Calculated properties

formula; case; method; remark; result
amorphous oxide of In and Zn in the atomic ratio 2:1; "In atom (bonded to 4 O; 3.09 Å from the defect) at interstitial H (charge -1; as a hydroxyl; nearest metals Zn at 2.4 Å, Zn at 2.5 Å, Zn at 2.5 Å, Zn at 2.6 Å and In at 3.0 Å)"; HSE06 on r2SCAN geometries; "such values missed their lab check, which had only other elements; a learned potential made the glass; it may ionize in a larger cell; metals trap two of the electrons, and in HSE06 such forms are almost never as stable as charge +1"; QCC C_Q for In-115 -272 MHz
amorphous oxide of In and Ga in the atomic ratio 2:1; "In atom (neighbours O at 2.14, 2.14, 2.19, 2.20 and 2.39 Å; H at 1.78 Å; nearest metal In at 2.97 Å; 1.78 Å from the defect) at interstitial H (charge -1; as H on metal; nearest metals In at 1.8 Å, In at 1.9 Å, In at 2.9 Å, In at 3.0 Å and Ga at 3.7 Å)"; HSE06 on r2SCAN geometries; "such values missed their lab check, which had only other elements; a learned potential made the glass; usually not the lowest form at this charge"; "QCC C_Q for In-115 -92 MHz; asymmetry ηQ of the quadrupole coupling tensor 0.56"
In2O3 in the amorphous phase; In atom (bonded to 6 O at 2.12 to 2.28 Å), defect-free quenched configuration #7; LAK on r2SCAN geometries; "such values missed their lab check, which had only other elements; a learned potential made the glass"; QCC C_Q for In-115 195 MHz
amorphous oxide of In and Ga in the atomic ratio 3:1; In atom (bonded to 6 O at 2.10 to 2.25 Å), defect-free quenched configuration #5; r2SCAN with semicore states; "such values missed their lab check, which had only other elements; a learned potential made the glass"; QCC C_Q for In-115 129 MHz
a-InGaZnO (In:Ga:Zn = 4:1:1); "In atom (bonded to 6 O; 3.53 Å from the defect) at interstitial H (charge -1; as a hydroxyl; nearest metals Zn at 2.4 Å, In at 2.6 Å, In at 2.7 Å, In at 3.0 Å and In at 3.3 Å)"; HSE06 on r2SCAN geometries; "such values missed their lab check, which had only other elements; a learned potential made the glass; metals trap two of the electrons, and in HSE06 such forms are almost never as stable as charge +1; includes a lasting rearrangement of the glass"; QCC C_Q for In-115 188 MHz
amorphous In-Ga-Zn oxide (In:Ga:Zn = 1:4:1); In atom (bonded to 5 O at 2.08 to 2.20 Å), defect-free, quenched sample 3; r2SCAN with semicore states; "such values missed their lab check, which had only other elements; a learned potential made the glass"; QCC C_Q for In-115 263 MHz
a-InGaZnO (In:Ga:Zn = 2:3:1); "In atom (bonded to 5 O; 3.47 Å from the defect) at an O vacancy (charge 0; the missing O was bonded to 1 In, 1 Ga and 1 Zn; nearest metals In at 1.8 Å, Ga at 2.0 Å, Zn at 2.2 Å, In at 3.3 Å and In at 3.5 Å)"; r²SCAN; "such values missed their lab check, which had only other elements; a learned potential made the glass; includes a lasting rearrangement of the glass"; "QCC C_Q for In-115 191 MHz; asymmetry ηQ of the quadrupole coupling tensor 0.83"
amorphous In-Ga-Zn oxide (In:Ga:Zn = 5:1:3); "In atom (bonded to 6 O; 2.68 Å from the defect) at interstitial H (charge +1; as a hydroxyl; nearest metals Zn at 2.6 Å, In at 2.6 Å, In at 2.7 Å, In at 2.7 Å and In at 2.8 Å)"; r²SCAN; "such values missed their lab check, which had only other elements; a learned potential made the glass"; "QCC C_Q for In-115 118 MHz; asymmetry ηQ of the quadrupole coupling tensor 0.37"
a-InGaZnO (In:Ga:Zn = 3:2:1); "In atom (neighbours O at 2.02, 2.03, 2.06 and 2.14 Å; nearest metal In at 3.22 Å; 2.37 Å from the defect) at an O vacancy (charge +2; the missing O was bonded to 4 In; nearest metals In at 2.2 Å, In at 2.4 Å, In at 2.5 Å, In at 2.5 Å and In at 3.0 Å)"; LAK on r2SCAN geometries; "such values missed their lab check, which had only other elements; a learned potential made the glass"; "QCC C_Q for In-115 307 MHz; asymmetry ηQ of the quadrupole coupling tensor 0.85"
a-InGaZnO (In:Ga:Zn = 3:1:1); "In atom (bonded to 5 O; to 6 O without the defect; 2.61 Å from the defect) at an O vacancy with one H 2.2 Å away (charge -1; as H on metal; the missing O was bonded to 4 In; the metals nearest to the vacant site are In at 1.8 Å, In at 2.0 Å, In at 2.4 Å, In at 2.6 Å and In at 3.7 Å)"; HSE06 on r2SCAN geometries; "such values missed their lab check, which had only other elements; a learned potential made the glass; it may ionize in a larger cell; metals trap two of the electrons, and in HSE06 such forms are almost never as stable as charge +1"; QCC C_Q for In-115 -219 MHz
amorphous oxide of In and Zn in the atomic ratio 5:1; "In atom (neighbours O at 2.15, 2.17, 2.19, 2.26 and 2.42 Å; H at 1.86 Å; nearest metal In at 3.28 Å; 1.86 Å from the defect) at interstitial H (charge -1; as H on metal; nearest metals In at 1.9 Å, In at 2.0 Å, Zn at 2.7 Å, In at 2.9 Å and In at 3.5 Å)"; r²SCAN; "such values missed their lab check, which had only other elements; a learned potential made the glass; usually not the lowest form at this charge; includes a lasting rearrangement of the glass"; "QCC C_Q for In-115 234 MHz; asymmetry ηQ of the quadrupole coupling tensor 0.53"
amorphous oxide of In and Ga in the atomic ratio 1:5; "In atom (bonded to 6 O; 3.59 Å from the defect) at an O vacancy (charge +2; the missing O was bonded to 3 Ga; nearest metals Ga at 1.9 Å, Ga at 2.2 Å, Ga at 2.8 Å, Ga at 3.0 Å and Ga at 3.3 Å)"; HSE06 on r2SCAN geometries; "such values missed their lab check, which had only other elements; a learned potential made the glass; includes a lasting rearrangement of the glass"; QCC C_Q for In-115 -234 MHz
amorphous oxide of In and Zn in the atomic ratio 1:1; In atom (bonded to 6 O at 2.09 to 2.31 Å), defect-free quenched configuration #7; r2SCAN with semicore states; "such values missed their lab check, which had only other elements; a learned potential made the glass"; QCC C_Q for In-115 145 MHz
a-InGaZnO (In:Ga:Zn = 2:1:2); "In atom (with a share of the trapped electrons; neighbours O at 2.08, 2.10 and 2.12 Å; nearest metal Zn at 2.56 Å; 5.11 Å from the defect) at interstitial H (charge -1; as a hydroxyl; nearest metals Zn at 2.6 Å, Zn at 2.7 Å, In at 2.7 Å, Ga at 3.0 Å and Zn at 3.2 Å)"; r²SCAN; "such values missed their lab check, which had only other elements; a learned potential made the glass; it may ionize in a larger cell; metals trap two of the electrons, and in HSE06 such forms are almost never as stable as charge +1; includes a lasting rearrangement of the glass"; "QCC C_Q for In-115 -260 MHz; asymmetry ηQ of the quadrupole coupling tensor 0.17"
amorphous In-Ga-Zn oxide (In:Ga:Zn = 2:1:3); In atom (bonded to 5 O at 2.03 to 2.23 Å), defect-free, quenched sample 6; LAK on r2SCAN geometries; "such values missed their lab check, which had only other elements; a learned potential made the glass"; QCC C_Q for In-115 -165 MHz
amorphous oxide of In and Ga in the atomic ratio 1:1; "In atom (neighbours O at 2.15, 2.15, 2.16, 2.26, 2.30 and 2.37 Å; nearest metal Ga at 3.04 Å; 3.56 Å from the defect) at interstitial H (charge +1; as a hydroxyl; nearest metals Ga at 2.4 Å, Ga at 2.4 Å, In at 2.8 Å, In at 2.9 Å and Ga at 3.0 Å)"; LAK on r2SCAN geometries; "such values missed their lab check, which had only other elements; a learned potential made the glass; includes a lasting rearrangement of the glass"; "QCC C_Q for In-115 129 MHz; asymmetry ηQ of the quadrupole coupling tensor 0.84"